DFT results

formula & case & functional & remark & C_Q (e²qQ/h) of ¹¹⁵In [MHz] \\
\hline
a-In–Ga–Zn–O with cation ratio In:Ga:Zn = 10:1:1 & In atom (bonded to 5 O; to 6 O without the defect; 2.30 Å from the defect) at an O vacancy (charge 0; the missing O was bonded to 4 In; nearest metals In at 1.9 Å, In at 2.1 Å, In at 2.3 Å, In at 2.3 Å and In at 3.4 Å) & LAK on r2SCAN geometries & such values missed their lab check, which had only other elements; a learned potential made the glass & 275 \\
a-InGaO (In:Ga = 3:1) & In atom (bonded to 6 O at 2.08 to 2.27 Å), sample 3, generated by quenching, no defect introduced & LAK on r2SCAN geometries & such values missed their lab check, which had only other elements; a learned potential made the glass & 180 \\